Calculated properties

compound	system	method	remark	result
InCl$_{3}$ adsorbed on hydroxylated α-Al$_{2}$O$_{3}$(0001) with 15.3 × 10¹⁴ bridging OH per cm²	coverage 0.73 per nm², intact	r²SCAN+rVV10	-	deformation energy of the surface 1.08 eV; deformation energy of the adsorbate 1.17 eV; interaction energy of the deformed adsorbate and surface -4.79 eV; nonlocal dispersion term of the adsorption energy -0.46 eV; zero-point energy change on adsorption 0.03 eV; highest harmonic wavenumber of the adsorbate 314 cm-1
reaction N2* → 2 N* on Si-terminated hexagonal MoSi2(10-11)	-	optB88-vdW//rev-vdW-DF2	not checked against measurements; the surface itself rearranges	reaction energy (each species adsorbed separately) -0.99 eV
HF-adsorbed a-InGaZnO$_{4}$ (6.0 HF/nm², initially bare surface)	1.16 nm² cell	r²SCAN+rVV10	a rebuilt layer, which a real surface needn't reach; one patch of a glass that a learned potential made	mean Bader charge before the modification (surface Ga bonded to 1 F of the added atoms) 1.90 e; mean Bader charge after the modification (surface Ga bonded to 1 F of the added atoms) 2.00 e; mean length of the intact back bonds to O before the modification (surface Ga bonded to 1 F of the added atoms) 1.866 Å; mean length of the intact back bonds to O after the modification (surface Ga bonded to 1 F of the added atoms) 1.920 Å
CH$_{3}$O* → CH$_{3}$* + O* on the Si-terminated CoSi$_{2}$(111) surface	-	rev-vdW-DF2	not checked against measurements	reaction energy (each species adsorbed separately) -0.32 eV